zinc-blende InP (space group F4̄3m), complex of N on the P site and a P antisite on the In site, charge +1, spin 1/2, about C3v symmetry, nucleus: P with 4 In at 2.55 to 2.56 Å, 3.71 Å from the atom with the most spin, mean of 3 alike
functional: PBEsol on HSE06 geometries
remark: this charge is never the stable one; the isotropic part lacks core polarization; in a test radical the isotropic part was over 25% off the all-electron value
³¹P isotropic hyperfine interaction a_iso: 6.29 MHz
b(³¹P) (A∥ = a + 2b): 10.7 MHz

zinc-blende GaP (space group F-43m), Cd on Ga's site next to Zn on Ga's site, charge -1, spin 1/2, about Cs symmetry, nucleus: P with 3 Ga at 2.34 to 2.36 Å and 1 Zn at 2.39 Å, 3.69 Å from the atom with the most spin
functional: r2SCAN on HSE06 geometries
remark: the isotropic part lacks core polarization
³¹P isotropic hyperfine interaction a_iso: 99.4 MHz
b(³¹P) (A∥ = a + 2b): 41.8 MHz

beta-Si3N4 (space group P63/m), P on Si's site next to Ti on Si's site, charge -2, spin 1/2, about C1 symmetry, nucleus: P with 3 N at 1.66 to 1.77 Å, part of the defect, 3.25 Å from the atom with the most spin
functional: HSE06
remark: the isotropic part lacks core polarization
³¹P isotropic hyperfine interaction a_iso: 42.8 MHz
b(³¹P) (A∥ = a + 2b): 6.25 MHz